Simulation summary

According to PBE0-D3(BJ)//ωB97X-D3(BJ), the gas-phase dissociation Ir(Me-amd)(C2H4)2 → Ir(Me-amd)(C2H4) + C2H4 (Me-amd: N,N'-dimethylacetamidinato) (remark: not checked against measurements) has a bond dissociation energy D_0 of 2.20 eV.

At the RPBE//rev-vdW-DF2 level, NH2* → NH* + H* on the Si-terminated tetragonal WSi2(112) surface (remark: not checked against measurements) shows an energy change of the surface reaction, each species adsorbed on its own of 0.16 eV.

At the BEEF-vdW on rescaled rev-vdW-DF2 geometries level, F_ad on the (111) face of Ir (1.7 F/nm², most stable site) (remark: the same calculation in rev-vdW-DF2 missed its lab check on pure metals) shows an adsorption energy (F taken from gaseous HF minus ½ H2, negative if exothermic) of 0.23 eV.

According to optB88-vdW//rev-vdW-DF2, the reaction Ta(CH3)3(NH3)Cl2* → Ta(CH3)3Cl2* + NH3* on N-terminated ε-TaN(10-11) (remark: this method puts whole depositions too far uphill) has an energy change of the surface reaction, each species adsorbed on its own of -1.01 eV.

At the ωB97M-V/C-PCM//B3LYP-D4 level, the cleavage of the Si–O bond in SiF3-OSi(CH3)3 (a model cluster for a silylated oxide or low-k dielectric) by aqueous HF2⁻ (3 extra explicit H2O, [etchant] = 1 M, associative alternative to the lowest pathway found) (remark: this method missed its lab check; rough, as a constrained structure stands in for a saddle) shows a ΔG‡ at 25 °C (maximum rise in G from the reactants or any prior minimum) of 41.9 kJ/mol.

According to r2SCAN+rVV10, SF6 adsorbed on bare Ru(0001) (coverage 0.99 per nm², intact) (remark: at best metastable, as a reacted form is lower in r2SCAN+rVV10) has a Bader charge on the adsorbate (net, positive for electron loss) of -0.07 e and a work function change upon adsorption of -0.22 eV.

At the PBEsol on r2SCAN+rVV10 geometries level, an unsupported 2-cation-layer (010) slab cleaved from ferroelectric o-Hf0.5Zr0.5O2 (Pca21) (polar axis: c, ordering: alternate Hf/Zr planes, surface substitution: O → 2 F, count on each face: 2 per 27 Å² cell) (remark: not checked against measurements; it may have no barrier to the lower form; only metastable) shows a surface energy σ (mean of both faces, relative to the crystal and free HF and H2O at 0 K) of -0.86 J/m^2, an energy above the monoclinic bulk (space group P21/c), with HF and H2O referenced to the free molecules at 0 K of -654.8 meV per cation and a magnitude of the vacuum-level step across the film of 0.00 eV.

According to ωB97M-V without VV10//ωB97X-D3(BJ), gaseous RuMe(CO) (name: carbonyl(methyl)ruthenium) has a μ_tot of 3.52 D.